Computed values

## WAs (Cmcm)
r²SCAN results
Debye temperature from elastic constants: 341.4 K

## Na2CdSnSSe3 (Cm)
GGA-PBEsol results
Debye temperature from elastic constants: 121.4 K

## Nb2Ga (I4/mmm)
GGA-PBEsol results
Debye temperature from elastic constants: 375.2 K

## CdPtPd2 (P4/mmm)
HSE results
Debye temperature from elastic constants: 231.1 K

## HgTaNi2 (P4/mmm)
GGA-PBEsol results
Debye temperature from elastic constants: 276.6 K

## Ti2Au2AlGa (P-4m2)
HSEsol+SOC results
Debye temperature from elastic constants: 339.0 K

## Mg2NaAlTe4 (I-42m)
GGA-PBEsol results
Debye temperature from elastic constants: 158.1 K

## Ga2AlAs2P (Imm2)
PET-MAD-S 1.6 (machine-learned potential) results
Debye temperature from elastic constants: 369.0 K

## NaBrI6 (R-3m)
GGA-PBEsol results
Debye temperature from elastic constants: 109.6 K

## PtGe2 (Pnnm)
r²SCAN results
Debye temperature from elastic constants: 304.1 K

## TaAs (Cmcm)
r²SCAN results
Debye temperature from elastic constants: 359.2 K

## Pb2Cd3SnS6 (P3m1)
GGA-PBEsol results
Debye temperature from elastic constants: 257.0 K

## InAlPSb (P3m1)
r²SCAN results
Debye temperature from elastic constants: 289.3 K

## Nb2Ir2GaBi (I-42d)
HSE12s results
Debye temperature from elastic constants: 313.6 K

## K2TlBr3 (Immm)
vdW-DF2 results
Debye temperature from elastic constants: 143.8 K

## FeB-type ZrGe
GGA-PBEsol results
Debye temperature from elastic constants: 411.2 K